r²SCAN+rVV10 predicts that TaVO5 (101) [Pnma] deposited on WSe2 (0001) [P6_3/mmc] has a W_sep of 0.17 J/m2, a smallest cross-interface atomic separation of 2.91 Å and an interface dipole Δ of 1.32 eV.
r²SCAN+rVV10 gives P-4m2 InGaAs2(112) [zincblende (110)] on I-42d ZnSnAs2(110), fit 2 a W_sep of 1.53 J/m2, a min. cross-interface atomic distance of 2.44 Å and an interface dipole Δ of -0.08 eV.
r²SCAN+rVV10 predicts that Zn(0001) on TaC(001) (rock salt structure) has a W_sep of 1.38 J/m2, a work of adhesion (capped at twice the metal surface energy) of 1.15 J/m2, an equilibrium wetting angle θeq of 0 degrees and an interfacial separation of 2.58 Å.
r²SCAN+rVV10 predicts that R3m MoS2(0001) on P63/mmc Al5C3N(0001) has a W_sep of 0.78 J/m2, a smallest cross-interface atomic separation of 2.59 Å and an interface dipole Δ of 0.95 eV.
r²SCAN+rVV10 gives Pm-3n Nb3Au(111) on P4/mmm TiAl(101) a W_sep of 3.62 J/m2, a smallest cross-interface atomic separation of 2.39 Å and a Φ(Nb3Au) − Φ(TiAl) of -0.42 eV.
r²SCAN+rVV10 predicts that a Sb (0001)/WO2 (100) (tugarinovite structure) stack has a W_sep of 0.66 J/m2, a work of adhesion (capped at twice the metal surface energy) of 0.60 J/m2, an equilibrium wetting angle θeq of 0 degrees and an interfacial separation of 2.25 Å.
r²SCAN+rVV10 gives PtGe2 (110) [Pnnm] deposited on PtCoO2 (01-12) [R-3m] a W_sep of 1.60 J/m2, a smallest cross-interface atomic separation of 1.96 Å and a Φ(PtGe2) − Φ(PtCoO2) of -0.50 eV.
r²SCAN+rVV10 predicts that Ag (110) [Fm-3m] deposited on ZrS3 (001) [P2_1/m] (remark: this method failed a lab check: work of separation) has a W_sep of 0.89 J/m2.
r²SCAN+rVV10 predicts that YPd3 (110) [Pm-3m] deposited on Ag2O3 (010) [Fdd2] (remark: this method failed a lab check: work of separation) has a W_sep of 6.67 J/m2.
r²SCAN+rVV10 predicts that a Pb (001)/Ru-terminated RuSi (111) (caesium chloride structure) stack has a W_sep of 2.11 J/m2, a work of adhesion (capped at twice the metal surface energy) of 0.93 J/m2, an equilibrium wetting angle θeq of 0 degrees and an interfacial separation of 1.77 Å.
r²SCAN+rVV10 gives I4/mmm NbGa3(001) on P4/nmm WO3(001) (remark: this method failed a lab check: work of separation) a W_sep of 0.95 J/m2.
r²SCAN+rVV10 gives LaOF (101) [P4/nmm] deposited on MgTe2O5 (010) [Pbcn] a W_sep of 0.82 J/m2, a smallest cross-interface atomic separation of 1.96 Å and an interface dipole Δ of -0.27 eV.
r²SCAN+rVV10 gives Al4C3 (0001) [R-3m] deposited on SrMg2Bi2 (0001) [P-3m1] a W_sep of 0.67 J/m2, a smallest cross-interface atomic separation of 2.42 Å and an interface dipole Δ of -0.65 eV.
r²SCAN+rVV10 predicts that a Na (110)/B-terminated MgB2 (10−14) (aluminium diboride structure) stack has a W_sep of 1.20 J/m2, a work of adhesion (capped at twice the metal surface energy) of 0.53 J/m2, an equilibrium wetting angle θeq of 0 degrees and an interfacial separation of 1.38 Å.
r²SCAN+rVV10 predicts that P42/mbc SeO2(100) on P3121 GaPO4(0001) has a W_sep of 0.86 J/m2, a smallest cross-interface atomic separation of 1.88 Å and an interface dipole Δ of -2.55 eV.
r²SCAN+rVV10 predicts that Pd2B (101) [Pnnm] deposited on RbAgO (101) [I4/mmm] (remark: this method failed a lab check: work of separation) has a W_sep of 0.94 J/m2.